Within PBEsol+DMFT, FeSn2 (iron distannide) (space group Fmmm, No. 69) is found to have a largest long-lived d-shell local moment in the paramagnetic state of 1.180 Bohr magnetons, an instantaneous d-shell moment (maximum over sites) of 2.004 Bohr magnetons and a ratio of the quasiparticle effective mass to the band mass of 3.139. Sc3MoN4 (space group P2/c, No. 13) was studied in PBEsol+DMFT, where its largest long-lived d-shell local moment in the paramagnetic state equals 0.238 Bohr magnetons, its instantaneous d-shell moment (maximum over sites) equals 1.732 Bohr magnetons and its ratio of the quasiparticle effective mass to the band mass equals 1.270. Within PBEsol+DMFT, FePt3Ni12 (space group P4/mmm, No. 123) is found to have a largest long-lived d-shell local moment in the paramagnetic state of 2.588 Bohr magnetons and an instantaneous d-shell moment (maximum over sites) of 2.789 Bohr magnetons. Within PBEsol+DMFT, VW2Se4Te2 (space group P3m1, No. 156) (on the lattice of TaW2Se4Te2) is found to have a largest long-lived d-shell local moment in the paramagnetic state of 0.809 Bohr magnetons, an instantaneous d-shell moment (maximum over sites) of 2.032 Bohr magnetons and a ratio of the quasiparticle effective mass to the band mass of 1.600. Within PBEsol+DMFT, CoNi2Cu2 (space group Imm2) is found to have a largest long-lived d-shell local moment in the paramagnetic state of 1.243 Bohr magnetons, an instantaneous d-shell moment (maximum over sites) of 1.714 Bohr magnetons and a ratio of the quasiparticle effective mass to the band mass of 3.003. Within PBEsol+DMFT, MnFe3Si4 (space group R3, No. 146) (+1.6% biaxial strain in the (0001) plane, other dimensions held) is found to have a largest long-lived d-shell local moment in the paramagnetic state of 0.628 Bohr magnetons, an instantaneous d-shell moment (maximum over sites) of 1.927 Bohr magnetons and a ratio of the quasiparticle effective mass to the band mass of 1.567. Within PBEsol+DMFT, BaTiRuO6 (space group P-31m, No. 162) (at 3 GPa) is found to have a largest long-lived d-shell local moment in the paramagnetic state of 0.398 Bohr magnetons, an instantaneous d-shell moment (maximum over sites) of 1.718 Bohr magnetons and a ratio of the quasiparticle effective mass to the band mass of 1.082. Within PBEsol+DMFT, NbWCo9Cu (space group R3m) is found to have a largest long-lived d-shell local moment in the paramagnetic state of 0.715 Bohr magnetons, an instantaneous d-shell moment (maximum over sites) of 1.738 Bohr magnetons and a ratio of the quasiparticle effective mass to the band mass of 1.952. Within PBEsol+DMFT, FeAg3F7 (space group Cmmm, No. 65) is found to have a largest long-lived d-shell local moment in the paramagnetic state of 4.818 Bohr magnetons and an instantaneous d-shell moment (maximum over sites) of 4.835 Bohr magnetons. RhCo3Ag3Cu (space group P-4m2, No. 115) (-1.5% biaxial strain in the (110) plane) was studied in PBEsol+DMFT, where its largest long-lived d-shell local moment in the paramagnetic state equals 1.670 Bohr magnetons and its instantaneous d-shell moment (maximum over sites) equals 1.878 Bohr magnetons. Within PBEsol+DMFT, CaCo2As2 (space group I4/mmm, No. 139) is found to have a largest long-lived d-shell local moment in the paramagnetic state of 0.407 Bohr magnetons, an instantaneous d-shell moment (maximum over sites) of 1.417 Bohr magnetons and a ratio of the quasiparticle effective mass to the band mass of 1.709. Within PBEsol+DMFT, Zr3Pd3Al2Ga (space group Amm2) is found to have a largest long-lived d-shell local moment in the paramagnetic state of 0.022 Bohr magnetons, an instantaneous d-shell moment (maximum over sites) of 0.839 Bohr magnetons and a ratio of the quasiparticle effective mass to the band mass of 1.007. Within PBEsol+DMFT, CsKMnCl4Br2 (space group I-4m2) is found to have a largest long-lived d-shell local moment in the paramagnetic state of 3.301 Bohr magnetons and an instantaneous d-shell moment (maximum over sites) of 3.509 Bohr magnetons. Mn5Ir4 (space group I4/mmm, No. 139) (at 3 GPa) was studied in PBEsol+DMFT (remark: not the ground state), where its largest long-lived d-shell local moment in the paramagnetic state equals 1.954 Bohr magnetons, its instantaneous d-shell moment (maximum over sites) equals 2.732 Bohr magnetons and its ratio of the quasiparticle effective mass to the band mass equals 3.778. Within PBEsol+DMFT, Nb6WSi (space group Pm-3, No. 200) (on the lattice of V6WSi) is found to have a largest long-lived d-shell local moment in the paramagnetic state of 0.034 Bohr magnetons, an instantaneous d-shell moment (maximum over sites) of 1.703 Bohr magnetons and a ratio of the quasiparticle effective mass to the band mass of 1.066. Within PBEsol+DMFT, LiFeHfZrO6 (space group R3, No. 146) is found to have a largest long-lived d-shell local moment in the paramagnetic state of 4.716 Bohr magnetons and an instantaneous d-shell moment (maximum over sites) of 4.743 Bohr magnetons. RhCoNi2Pt2 (space group Cm) was studied in PBEsol+DMFT, where its largest long-lived d-shell local moment in the paramagnetic state equals 1.428 Bohr magnetons, its instantaneous d-shell moment (maximum over sites) equals 1.849 Bohr magnetons and its ratio of the quasiparticle effective mass to the band mass equals 2.289. VCoGe (space group Pnma, No. 62) was studied in PBEsol+DMFT, where its largest long-lived d-shell local moment in the paramagnetic state equals 0.388 Bohr magnetons, its instantaneous d-shell moment (maximum over sites) equals 1.956 Bohr magnetons and its ratio of the quasiparticle effective mass to the band mass equals 1.454. Within PBEsol+DMFT, FeCoNi2 (space group I4/mmm) (-2.4% biaxial strain in the (001) plane) is found to have a largest long-lived d-shell local moment in the paramagnetic state of 2.222 Bohr magnetons and an instantaneous d-shell moment (maximum over sites) of 2.571 Bohr magnetons. inverse Heusler Mn2CoAl was studied in PBEsol+DMFT, where its largest long-lived d-shell local moment in the paramagnetic state equals 2.379 Bohr magnetons and its instantaneous d-shell moment (maximum over sites) equals 2.846 Bohr magnetons. Within PBEsol+DMFT, MoPtPdCu (space group F-43m, No. 216) is found to have a largest long-lived d-shell local moment in the paramagnetic state of 0.441 Bohr magnetons, an instantaneous d-shell moment (maximum over sites) of 1.885 Bohr magnetons and a ratio of the quasiparticle effective mass to the band mass of 1.224. SmMnSi (space group P4/nmm, No. 129) was studied in PBEsol+DMFT, where its largest long-lived d-shell local moment in the paramagnetic state equals 1.877 Bohr magnetons and its instantaneous d-shell moment (maximum over sites) equals 2.601 Bohr magnetons. CuSiO3 (copper metasilicate) (space group Pmma, No. 51) (-1.6% biaxial strain in the (001) plane) was studied in PBEsol+DMFT (remark: not the ground state), where its largest long-lived d-shell local moment in the paramagnetic state equals 0.854 Bohr magnetons and its instantaneous d-shell moment (maximum over sites) equals 0.935 Bohr magnetons. CoPtSi (space group P4/nmm, No. 129) was studied in PBEsol+DMFT, where its largest long-lived d-shell local moment in the paramagnetic state equals 0.239 Bohr magnetons, its instantaneous d-shell moment (maximum over sites) equals 1.360 Bohr magnetons and its ratio of the quasiparticle effective mass to the band mass equals 1.389. Within PBEsol+DMFT, MnCo2Tl3 (space group P4/mmm, No. 123) is found to have a largest long-lived d-shell local moment in the paramagnetic state of 3.760 Bohr magnetons and an instantaneous d-shell moment (maximum over sites) of 3.850 Bohr magnetons. MoSn2O6 (space group P42/mnm, No. 136) was studied in PBEsol+DMFT, where its largest long-lived d-shell local moment in the paramagnetic state equals 1.806 Bohr magnetons and its instantaneous d-shell moment (maximum over sites) equals 2.151 Bohr magnetons. Mn5Au3 (space group P4/mmm) was studied in PBEsol+DMFT (remark: not the ground state), where its largest long-lived d-shell local moment in the paramagnetic state equals 3.782 Bohr magnetons and its instantaneous d-shell moment (maximum over sites) equals 3.880 Bohr magnetons. ZrTaFe3Co (space group R3m) was studied in PBEsol+DMFT, where its largest long-lived d-shell local moment in the paramagnetic state equals 0.664 Bohr magnetons, its instantaneous d-shell moment (maximum over sites) equals 1.913 Bohr magnetons and its ratio of the quasiparticle effective mass to the band mass equals 1.780. Ti3Co5 (space group Cmmm, No. 65) (-0.5% uniaxial strain along [001]) was studied in PBEsol+DMFT, where its largest long-lived d-shell local moment in the paramagnetic state equals 0.309 Bohr magnetons, its instantaneous d-shell moment (maximum over sites) equals 1.615 Bohr magnetons and its ratio of the quasiparticle effective mass to the band mass equals 1.489. ordered Ba0.5Sr0.5Co2P4 (space group P4/mmm, No. 123) (at 6 GPa) was studied in PBEsol+DMFT, where its largest long-lived d-shell local moment in the paramagnetic state equals 0.154 Bohr magnetons, its instantaneous d-shell moment (maximum over sites) equals 1.336 Bohr magnetons and its ratio of the quasiparticle effective mass to the band mass equals 1.245. Within PBEsol+DMFT, CsV2S2O (space group P4/mmm, No. 123) is found to have a largest long-lived d-shell local moment in the paramagnetic state of 2.143 Bohr magnetons and an instantaneous d-shell moment (maximum over sites) of 2.494 Bohr magnetons. NbPt2Co (space group P4/mmm, No. 123) was studied in PBEsol+DMFT, where its largest long-lived d-shell local moment in the paramagnetic state equals 0.196 Bohr magnetons, its instantaneous d-shell moment (maximum over sites) equals 1.716 Bohr magnetons and its ratio of the quasiparticle effective mass to the band mass equals 1.275.